Simulation summary

r²SCAN predicts that interstitial H in amorphous InGaZnO4 (cooled at 270 K/ps) (168-atom sample no. 6, Fermi level at the conduction band minimum, against ½H2) (remark: a learned potential made the glass; not checked against measurements) has a minimum formation energy among the sites for charge +1 of -1.34 eV and a minimum E_form over sites (q = -1, non-hydride structures omitted at q = -1) of 0.92 eV.